DFT-PBEsol gives Sb substituting for Bi (Sb_Bi) in rhombohedral BiRb2CsF6 (R3) (1 of 4 replaced) an a of 6.872 Å, a c of 16.93 Å, an avg. dopant–NN distance (6 neighbors) of 2.204 Å and a change in average atomic volume of -1.304 %.
DFT-PBEsol predicts that Fe2CoAl (F-43m) has an a of 5.626 Å, a crystal density of 7.370 g/cm^3, a mean nearest-neighbour distance of 2.436 Å and a shortest interatomic distance of 2.436 Å.
DFT-r2SCAN predicts that Ge substituting for Bi (Ge_Bi) in triclinic Bi2La6AsTe3 (P-1) (1 of 6 replaced) has an a of 4.575 Å, a unit cell dimension b of 9.203 Å, a c of 10.27 Å, an avg. dopant–NN distance (6 neighbors) of 3.080 Å and a change in average atomic volume of -0.835 %.
DFT-r2SCAN predicts that Li12Cu3SeBr14 (Cm) has an a of 7.047 Å, a unit cell dimension b of 12.21 Å and a c of 17.06 Å.
DFT-r2SCAN predicts that Te substituting for Sb (Te_Sb) (site 1 of 3) in monoclinic Al2GaSb3 (Cc) (dopant: Te, 16.7%) has an a of 7.537 Å, a unit cell dimension b of 13.27 Å, a c of 7.610 Å, an avg. dopant–NN distance (4 neighbors) of 2.765 Å and a change in average atomic volume of 2.250 %.
DFT-PBEsol predicts that rhombohedral AlFe3N4 (R3m) has an a of 3.009 Å and a c of 29.17 Å.
DFT-PBEsol gives Re substituting for Li (Re_Li) in LiNbO3-type TaLiO3 (1 of 8 replaced) an a of 5.071 Å, a c of 14.07 Å, an avg. dopant–NN distance (6 neighbors) of 2.105 Å and a change in average atomic volume of -0.502 %.
DFT-r2SCAN gives tetragonal AlCuV2 (P4/mmm) an a of 3.543 Å and a c of 4.163 Å.
DFT-r2SCAN gives orthorhombic In2Au3Sb (Cmcm) an a of 13.04 Å, a unit cell dimension b of 7.477 Å, a c of 5.605 Å, a crystal density of 11.46 g/cm^3, a mean nearest-neighbour distance of 2.813 Å and a shortest interatomic distance of 2.802 Å.
DFT-r2SCAN predicts that tetragonal ordered ScSe0.8S0.2 (I4/m) has an a of 8.588 Å and a c of 5.400 Å.
DFT-r2SCAN gives BeSnSb2 (I-42d) an a of 6.078 Å, a c of 12.20 Å, a crystal density of 5.471 g/cm^3, a mean nearest-neighbour distance of 2.558 Å and a shortest interatomic distance of 2.468 Å.
DFT-r2SCAN predicts that Fe substituting for In in CuInTe2 (I-42d) (1 in 8) has an a of 6.211 Å, a c of 12.37 Å, an avg. dopant–NN distance (4 neighbors) of 2.638 Å and a change in average atomic volume of -1.628 %.
DFT-r2SCAN gives Se substituting for Te (Se_Te) (next to 2 Cd and 2 Zn) in orthorhombic Zn3CdSTe3 (Pmm2) (1 of 12 replaced) an a of 4.247 Å, a unit cell dimension b of 8.586 Å, a c of 5.965 Å, an avg. dopant–NN distance (4 neighbors) of 2.593 Å and a change in average atomic volume of -1.267 %.
DFT-r2SCAN predicts that HfZrB4 (P6/mmm) has an a of 3.150 Å and a c of 7.038 Å.
DFT-r2SCAN gives monoclinic ordered In0.2Ga0.8N (Cm) an a of 10.78 Å, a unit cell dimension b of 3.241 Å and a c of 7.971 Å.
DFT-r2SCAN predicts that Ga substituting for Co (Ga_Co) in cubic InCuCoNb (F-43m) (1 of 8 replaced) has an a of 6.202 Å, an avg. dopant–NN distance (8 neighbors) of 2.777 Å and a change in average atomic volume of 1.784 %.
DFT-r2SCAN gives Mn on the Y site (17-fold site) in yttrium silicide (YSi3) (I4/mmm) (1 in 8) an a of 7.178 Å, a c of 10.84 Å, an avg. dopant–NN distance (17 neighbors) of 3.271 Å and a change in average atomic volume of -1.110 %.
DFT-PBEsol predicts that CaAg5F8 (I-4) has an a of 7.022 Å and a c of 7.972 Å.
DFT-HSE06 gives Br substituting for O (Br_O) (5-fold site) in paraelectric Al2BaO4 (dopant: Br, 12.5%) an a of 5.337 Å, a c of 10.70 Å and a change in average atomic volume of 26.48 %.
DFT-r2SCAN gives trigonal NbS (P3m1) an a of 3.300 Å and a c of 3.315 Å.
r2SCAN+D3(BJ) gives rhombohedral Sb2S2Te (R3m) an a of 4.020 Å and a c of 28.68 Å.
DFT-PBEsol predicts that S substituting for F (4-fold site) in Tl5F3Br2 (C2/m) (1 in 9) has an a of 14.69 Å, a unit cell dimension b of 4.220 Å, a c of 10.05 Å, an avg. dopant–NN distance (4 neighbors) of 2.821 Å and a change in average atomic volume of -1.827 %.
DFT-r2SCAN predicts that Pd substituting for Al (Pd_Al) (next to 8 Al and 4 Ti) in r-Al2Ti (dopant: Pd, 6.25%) has an a of 3.937 Å, a c of 24.21 Å, an avg. dopant–NN distance (12 neighbors) of 2.796 Å and a change in average atomic volume of -0.447 %.
DFT-r2SCAN gives AlNb2C MAX phase (P63/mmc) an a of 3.104 Å and a c of 13.95 Å. Experiment gives it a = 3.107, c = 13.888 Å (polycrystal, aluminium-poor samples).